Calculated properties

crystal  case  functional  remark  electric quadrupole coupling constant C_Q of the O-17 nucleus [MHz]  EFG asymmetry parameter η
a-InGaZnO4 (cooling rate 3 K/ps)  O atom (bonded to 3 Ga; 2.54 Å from the defect) at an O vacancy (charge +2; the missing O was bonded to 2 Ga and 1 Zn; nearest metals Ga at 1.9 Å, Ga at 2.0 Å, Zn at 2.7 Å, Zn at 2.8 Å and Zn at 3.2 Å)  r2SCAN meta-GGA  such values missed their lab check; a learned potential made the glass  5.13  0.46